[r²SCAN] CdCsI2Br (space group P4/mmm, no. 123) (remark: doubtful: the cell and its end members may not have kept one structure): E_mix (ref. CsCdBr3 and CsCdI3, both Pm-3m) = 6.915 meV per atom